DFT results

[rev-vdW-DF2] surface step CH₃C(O)₂CHC(CH)O* + O* → CH₃C(O)₂CHC(C)O* + OH* on the (110) face of molybdenum (remark: this method missed its lab check): activation energy Ea (reference: reactants adsorbed separately) = 1.39 eV